Computed values

When Zn2WO4 (C2/c) is calculated with r²SCAN+U, the magnetic moment is 0.00 Bohr magnetons per atom.